First-principles data

Mo2S3 (P21/m), -2.4% biaxial strain in the (100) plane by PBE → electronic density of states near the Fermi level (within about 0.2 eV) 0.426 states/eV per atom, strain-induced change in total energy 14.27 meV atom⁻¹, half-trace of the in-plane stress tensor (compression negative) -5.780 GPa